Computed values

K<sub>2</sub>Cu<sub>4</sub>S<sub>3</sub> in C2/m was studied in r2SCAN, where its modulus of rigidity (G) equals 21 GPa and its modulus of elasticity equals 55 GPa.